First-principles data

[SevenNet-l3i5 (machine-learned potential)] Zr4SrBa3O12 (Pm): atomic volume = 15.1 Å³/atom
[DFT-PBE] Cu5Ni2(100) surface (C2/m), 12.3 Å film (remark: doubtful: it includes the strain energy of another functional's geometry): surface energy per unit area = 2.12 J/m²
[DFT-PBE] Re3MoS4Te4 (R3m), neutral molybdenum-on-tellurium antisite (next to 3 Re), 24-atom cell: average outward breathing displacement of the defect's nearest neighbours = -0.035 Å, largest displacement magnitude among host-lattice atoms = 0.068 Å
[DFT-PBEsol] In2GaSbAs2 (P3m1), (11-20) surface, 4.3 Å film: mean nearest-neighbour (NN) spacing = 2.544 Å, film thickness measured between the outermost atomic centers = 3.168 Å, shortest interatomic contact = 2.404 Å
[DFT (LDA)] NbCs3O8 (I-42m), neutral cesium monovacancy (12-fold site), 48-atom cell: computed maximum gap around the Fermi energy = 2.653 eV, computed electronic gap between occupied and empty levels = 0.000 eV
[DFT-PBE] Nb (remark: doubtful): D(E) averaged from about 0.4 eV below to about 0.4 eV above EF = 1.343 states/eV per atom
[DFT (r2SCAN)] In5As2Sb3 (R3m), (11-20) surface, 4.5 Å film: E_vac − E_VBM = 5.13 eV
[DFT-PBE] AuIn2Sn2 (C2/m), (001) surface, 12.7 Å film: surface energy per unit area = 0.33 J/m²
[DFT-PBE] BaS, (110)-oriented film, about 11 Å thick, with Ca for the outermost Ba: computed Eg^dir = 1.424 eV
[DFT-PBE] Al4Ni(001) surface (I4/m), 3.9 Å film (remark: doubtful): D(E) averaged from about 0.2 eV below to about 0.2 eV above EF = 0.734 states/eV per atom
[PET-OMAD-S (machine-learned potential)] PtSeTe(10-10) surface (P-3m1), 10.2 Å film: surface energy per unit area = 0.65 J/m²
[optB86b-vdW] Zr2HfN3 (P-3m1): computed energy gap = 0.00 eV
[r²SCAN+rVV10] Sc4Y3N7 (R3m), lead-on-scandium substitution (site 2 of 4), 1 in 12 (remark: doubtful: the moment doesn't fit the electron count, so bands are partly filled on this k-mesh): total magnetization of the cell = 0.625 μ_B, largest on-site spin moment = 0.095 μ_B
[DFT-PBEsol] GaIn4P3As2(11-20) surface (R3m), 8.3 Å film: E_vac − E_VBM = 5.12 eV
[r²SCAN+rVV10] t-ZrO2 (remark: doubtful: it includes the strain energy of another functional's geometry): E_form = -3.84 eV atom⁻¹ [expt.: ZrO2 (phase not stated): formation enthalpy -1100.6 kJ/mol (298 K)]
[DFT-PBE] Zn3CdSe2Te2 (Cmm2): incompressibility = 47 GPa
[DFT-PBE] TiAs (P63/mmc), neutral Ti interstitial, 32-atom cell, Ti-rich: formation enthalpy = 1.90 eV
[PBE+D3(BJ)] WSSe (R3m), 2D form, 2 layers (remark: doubtful): E_vac − E_VBM = 5.63 eV
[DFT (r2SCAN)] rocksalt PbSe (Fm-3m): computed Eg^dir = 0.417 eV [expt.: smallest direct gap 0.29 eV (rocksalt, 300 K)]
[DFT-PBEsol] BaCO3(100) surface (C2/m), 13.5 Å film: E_vac − E_VBM = 5.36 eV
[DFT (LDA)] PbSn3Se4 (Pm-3m): atomic volume = 25.9 Å³/atom
[revTPSS] Si3GeC4, sheet: conduction band minimum below the vacuum level = 2.51 eV
[DFT (LDA)] Si2AsP, neutral phosphorus-on-arsenic antisite (site 2 of 3) in a sheet, 36-atom cell, from the pure elements (remark: doubtful: it includes the strain energy of another functional's geometry): formation enthalpy = -0.18 eV
[DFT-PBEsol] GeSi2C2Sn(11-20) surface (P3m1), 5.2 Å film: mean nearest-neighbour (NN) spacing = 1.957 Å, film thickness measured between the outermost atomic centers = 4.706 Å, shortest interatomic contact = 1.556 Å
[DFT-PBE] Zn2As3I (C2/c): computed Eg^dir = 1.184 eV
[DFT-PBEsol] Ge6S3Se2Te (P3m1), neutral tellurium-on-sulfur antisite (site 2 of 3), 36-atom cell: average outward breathing displacement of the defect's nearest neighbours = 0.153 Å, largest displacement magnitude among host-lattice atoms = 0.210 Å
[MACE-MPA-0 (machine-learned potential)] NbTiN2(11-20) surface (P-6m2), 7.4 Å film: surface energy per unit area = 2.34 J/m²
[DFT (r2SCAN)] AlGa4As5(100) surface (Imm2), 6.0 Å film: surface energy per unit area = 0.80 J/m²
[PET-OMat-S (machine-learned potential)] VTiN2 (P4/mmm): atomic volume = 9.2 Å³/atom
[DFT-PBEsol] Pt7Au (Fm-3m): cell length a = 7.875 Å
[DFT (LDA)] RhSi, (010)-oriented film, about 9 Å thick: D(E) averaged from about 0.2 eV below to about 0.2 eV above EF = 0.310 states/eV per atom
[PBE+D3(BJ)] CdMg3F8 (P2/m), neutral fluorine monovacancy (site 4 of 4), 24-atom cell (remark: doubtful): total magnetization of the cell = 0.000 μ_B, largest on-site spin moment = 0.000 μ_B